{"formula": "Li4MgGa", "sg": "P6/mmm", "xc": "DFT-r2SCAN", "mean Bader atomic volume of lithium [Å^3]": 4.1, "mean Bader atomic volume of magnesium [Å^3]": 29.7, "mean Bader atomic volume of gallium [Å^3]": 56.8}
{"formula": "GaPd4Y5", "sg": "P4/mmm", "xc": "DFT-r2SCAN", "mean Bader atomic volume of yttrium [Å^3]": 15.8, "mean Bader atomic volume of palladium [Å^3]": 27.5, "mean Bader atomic volume of gallium [Å^3]": 28.0}